Simulation summary

optB88-vdW on rev-vdW-DF2 geometries gives an ordered monolayer of the thiol C2H6S (R-SH → RS* + H*, R = ethyl, H* on a surface anion) on pristine AlN(10-10) (4.32 molecules/nm², 2 per cell) (remark: this kind of calculation missed its lab check; such changes were mostly too negative) a work function shift relative to the uncoated surface, from the vacuum potential step in the absence of band bending of -0.50 eV.
r2SCAN with semicore states predicts that an In atom (bonded to 6 O at 2.11 to 2.31 Å) in amorphous In-Zn mixed oxide with a molar In-to-Zn ratio of 5:1 (no defects, quench #5) (remark: such values missed their lab check, which had only other elements; a learned potential made the glass; the sign means little, as η is near 1) has a ¹¹⁵In quadrupole coupling C_Q (eQV_zz/h) of 174 MHz.
r2SCAN with a full core hole predicts that an O atom (neighbours Ga at 1.81 Å (which has 4 O), Ga at 1.95 Å (5 O), In at 2.22 Å (6 O); 2.66 Å from the defect) at an O vacancy (charge 0; the missing O was bonded to 1 In and 3 Ga; nearest metals Ga at 1.6 Å, Ga at 1.7 Å, Ga at 2.3 Å, In at 2.7 Å and Ga at 3.2 Å) in amorphous In-Ga mixed oxide with a molar In-to-Ga ratio of 1:2 (broadened by 1 eV, energy scale aligned to the experimental peak of ZnO) (remark: not checked against measurements; a learned potential made the glass) has a σ_peak (O K-edge absorption, 1st of 5 peaks) of 0.83 Mb, an O K-edge XANES peak height (absolute cross section, 2nd of 5 peaks) of 0.83 Mb, an oxygen K-edge X-ray absorption cross section at peak 3 of 5 of 0.87 Mb, an O K-edge XAS peak cross-section (peak 4 of 5) of 0.67 Mb and an O K-edge XAS peak cross-section (peak 5 of 5) of 0.40 Mb.
PBEsol + non-self-consistent spin-orbit coupling predicts that a freestanding 1.13 nm thick membrane with (111) surface orientation, made of platinum (Pt) in Fm-3m (5 layers of atoms, upper face decorated with ordered hydrogen adatoms (7.5 nm⁻²), J ∥ [1-21], T = 300 K) (remark: not checked against measurements) has a ballistic electrical conductance per unit width with a rigid -0.2 eV shift of the Fermi level of 21.0 G₀/nm, a ballistic electrical conductance per unit width with a rigid -0.1 eV shift of the Fermi level of 22.4 G₀/nm, a ballistic electrical conductance per unit width with a rigid +0.1 eV shift of the Fermi level of 17.3 G₀/nm and a ballistic electrical conductance per unit width with a rigid +0.2 eV shift of the Fermi level of 16.1 G₀/nm.
rev-vdW-DF2//r2SCAN+rVV10 gives SiH2(NEt2)2 adsorbed on bare β-Ga2O3(010) (coverage 0.49 per nm², reacted: split into SiC8H21N2 (on Ga and O) and H (on Ga), 1 Si-H bond opened) (remark: not checked against measurements; the surface is metastable, as it has a lower form; other products may be lower) an energy of reactive adsorption from the gas phase, negative for exothermic adsorption of -3.39 eV.
ωB97M-V//ωB97X-D3(BJ) gives the pre-reactive complex for the oxidative addition reaction MoCl4 + SiHCl3 → MoH(SiCl3)Cl4 in the gas phase (total spin 1) (remark: not checked against measurements) a H(298 K) − ΣH(free reactants, 298 K) of -13.1 kJ mol⁻¹.
rev-vdW-DF2 predicts that a MoCl5 adsorbate on Si-terminated Mo3Si(110) bearing 7.4 Cl atoms nm⁻² (supercell area of 1.35 nm²) (remark: this method missed its lab check on clean surfaces; the layer rearranges into a higher form than its reference, and a lower one may exist) has an Ead (negative = bound) of -0.87 eV.
PBEsol on HSE06 geometries gives La_Hf in ferroelectric orthorhombic hafnium dioxide (charge 0, spin 1/2, about C1 symmetry, nucleus: La with 8 O at 2.29 to 2.97 Å, part of the defect, 2.32 Å from the atom with the most spin) (remark: a lower, rearranged state exists; the electron may be partly the host's own) a Voronoi spin population of the atom of 0.035 electrons.
r2SCAN+rVV10 predicts that wurtzite AlN with Ca on 16.7% of the cation sites and Si on 16.7% of the cation sites ((0001) film at +3% biaxial strain, one quasi-random Al32Ca8Si8N48 cell, lowest unconstrained path found for polarization reversal in 48 formula units) has a volume per cation site at the transition state of 23.13 Å^3, a lattice parameter ratio c/a of the transition-state structure of 1.520 and a computed energy gap (at the transition state) of 2.73 eV.
hybrid DFT (HSE06) predicts that the F_O-Ga_Al associate in α-aluminium oxide (charge 0, spin 1/2, about C1 symmetry, nucleus: O with 3 Al at 1.81 to 1.93 Å and 1 Ga at 2.25 Å, 2.25 Å from the atom with the most spin) (remark: this charge is never the stable one) has a ¹⁷O A-tensor eigenvalue of smallest magnitude of -66.8 MHz, a principal component of A(¹⁷O) with the second-largest magnitude of -67.0 MHz, a ¹⁷O A-tensor eigenvalue of largest magnitude of -94.8 MHz and a core spin-polarisation contribution to A_iso(¹⁷O) of 6.39 MHz.
DFT (PBEsol) predicts that ZrC in Fm-3m (in tension along [111], other stresses relaxed) has a σ_true at 1% tensile strain of 3.81 GPa, a σ_true at 2.5% tensile strain of 9.52 GPa, a σ_true at 5% tensile strain of 18.9 GPa, a σ_true at 7.5% tensile strain of 28.0 GPa, a σ_true at 10% tensile strain of 36.5 GPa and a σ_true at 12.5% tensile strain of 44.3 GPa.
r2SCAN with semicore states predicts that an In atom (bonded to 5 O at 2.03 to 2.54 Å) in amorphous In-Ga-Zn oxide (In:Ga:Zn = 4:1:1) (defect-free, quenched sample 5) (remark: such values missed their lab check, which had only other elements; a learned potential made the glass) has a ¹¹⁵In quadrupole coupling C_Q (eQV_zz/h) of -346 MHz.
HSE06 on r2SCAN geometries predicts that an In atom (neighbours O at 1.99, 2.03, 2.10 and 2.12 Å; nearest metal Zn at 2.88 Å; 2.44 Å from the defect) at an O vacancy (charge +2; the missing O was bonded to 2 In and 2 Zn; nearest metals In at 2.4 Å, In at 2.7 Å, Zn at 2.7 Å, Zn at 2.7 Å and Zn at 2.7 Å) in amorphous In-Zn mixed oxide with a molar In-to-Zn ratio of 1:1 (remark: such values missed their lab check, which had only other elements; a learned potential made the glass) has a ¹¹⁵In quadrupole coupling C_Q (eQV_zz/h) of -403 MHz and an EFG asymmetry parameter η of 0.42.
HISS gives a Si dangling bond (backed by two N and one O) with added O near the interface of Si4O5N2 on Si(001) (4.1 Å into the a-Si4O5N2 from interface 1) (remark: one site in one model; the site was built around H, so may be tight; a lower structure may be missing; the passivant also bonds to other atoms; its rebonding leaves an atom further out short of a bond; not checked against measurements) an O binding energy at fixed charge state q = +1 (free-atom reference, positive = bound) of 6.81 eV, an O binding energy at fixed charge state q = 0 (free-atom reference, positive = bound) of 6.53 eV, an O binding energy at fixed charge state q = -1 (free-atom reference, positive = bound) of 6.91 eV, an energy gained on binding a free oxygen atom when the Fermi level lies at the valence band maximum of silicon of 6.81 eV, a binding energy referenced to a single O atom in vacuum (Fermi level midway between the Si VBM and CBM, positive for exothermic binding) of 6.53 eV and a binding energy relative to an isolated O atom with the Fermi level at the Si conduction band minimum (positive = bound) of 6.64 eV.
HISS predicts that Cr_Ge in rutile germanium oxide (total magnetic moment 1 μB for q = +1 and 2 μB for q = 0) has a mass-weighted displacement ΔQ between charge states +1 and 0 of 0.96 amu^½ Å and a largest single-atom relaxation between charge states +1 and 0 of 0.06 angstrom.
rev-vdW-DF2 predicts that the band of the N-C stretch of CH3 bonded to N (mixed with the N-C stretch of CH2 bonded to C and N; C-C stretch of CH3 bonded to C; the higher in wavenumber of 2 such; one mode per cell) at the reacting site before the step N-Hf(NH2)(NEtMe)2* + NH3 → N-Hf(NH2)2(NEtMe)* + HNEtMe (earlier: Hf(NEtMe)4 binds at N-H and loses NEtMe as HNEtMe, then NH3 replaces the grafted group's NEtMe with NH2, releasing HNEtMe) on β-Si3N4(0001) with 6.0 NH2 and 6.0 NH per nm² (1.5 nm² cell) (remark: not checked against measurements) has a surface-normal component of the infrared intensity per cell of 1.8 km/mol.